DFT results

Crystal; Space group; Theory; Remark; Result
As2Ni8Sb; C2/m, monoclinic; DFT (r2SCAN); -; "As 4s electron count per atom (filled states) 1.6; occupied As 4s band center relative to the Fermi level -12.88 eV; As 4p electron count per atom (filled states) 3.8; occupied As 4p band center relative to the Fermi level -5.54 eV"
NiCo2Te4; Fd-3m; DFT (r2SCAN); metallic, and in good metals electrons carry most of the heat; "bulk modulus divided by modulus of rigidity 2.09; longitudinal speed of sound 4.39 km s⁻¹; v_t 2.37 km s⁻¹; mean acoustic wave velocity 2.65 km s⁻¹; T_D 286 K; minimum lattice thermal conductivity 0.67 W m-1 K-1"